First-principles data

Mg4NiMn2FeO8 [I4/mmm] was studied in r2SCAN+U, where its bulk modulus equals 170 GPa.
Within r2SCAN+rVV10, tetragonal Al$_2$CsGa$_2$Ir$_4$ [P4/nmm] is found to have a formation energy per atom of -0.58 eV atom⁻¹.
The (041) surface plane of orthorhombic BaCu$_5$Si$_3$ [Cmcm] was studied in DFT-r2SCAN, where its surface energy γ equals 1.12 J m⁻².
hexagonal BiGeISe$_2$ [P6$_3$mc] was studied in DFT-HSE06, where its computed electronic band gap equals 1.65 eV.
The (320) surface plane of orthorhombic Ag$_4$Ga$_2$Mg$_5$ [Pbam] was studied in DFT-r2SCAN, where its surface energy γ equals 0.89 J m⁻².
Within DFT-r2SCAN, the (114) surface of Ba2In2O5 [I4122] is found to have a surface energy γ of 0.81 J m⁻².
monoclinic C$_2$Mo$_3$W [Pc] was studied in DFT-r2SCAN, where its atomic volume equals 12.4 Å3/atom.
Within r2SCAN with the RPA's correction, CuAu-type IrNb is found to have a mean formation energy of a set of vacancies (RPA-corrected) of 2.58 eV.
The (10-14) surface of Li3SiS [R-3m] was studied in DFT-r2SCAN, where its surface energy γ equals 0.46 J m⁻².
Within r2SCAN+rVV10, the (100) surface of LuN [Fm-3m] is found to have an electron affinity χ from a semilocal functional of 3.28 eV and a VBM depth below vacuum (semi-local functional) of 3.41 eV.
Within DFT-r2SCAN, tetragonal Ba$_2$NdO$_{12}$Ru$_2$SrTa$_2$ [P4$_2$/nnm] (remark: 4f moments left out; the magnetic order is undecided) is found to have a maximum on-site magnetic moment of 0.32 Bohr magnetons, a J$_s$ of 0.04 T, a Fermi-level spin polarization magnitude of 100 % and an energy advantage of parallel spin alignment over the best alternative arrangement of 1.9 meV per magnetic atom.
orthorhombic B$_4$Bi$_2$NaTa$_{11}$ [Pmmm] was studied in DFT-r2SCAN, where its atomic volume equals 16.5 Å3/atom.
The (110) surface of BiScSnO6 [P42nm] was studied in band alignment in G0W0 (on r2SCAN's bands), where its IP (G0W0) equals 8.99 eV and its EA (G0W0, most stable surface) equals 6.39 eV.
Within DFT-r2SCAN, orthorhombic Ni$_3$O$_{20}$W$_7$ [Cmmm] is found to have an atomic volume of 10.7 Å3/atom.
Within DFT-r2SCAN, Li2CaO2 [P-3m1] is found to have a crystal density of 2.74 g/cm³ and an atomisation energy per atom of 4.63 eV atom⁻¹.
orthorhombic BaFe$_2$N$_4$Sr$_2$ [Immm] was studied in DFT-r2SCAN, where its maximum on-site magnetic moment equals 1.76 Bohr magnetons, its J$_s$ equals 0.00 T and its energy advantage of parallel spin alignment over the best alternative arrangement equals -321 meV per magnetic atom.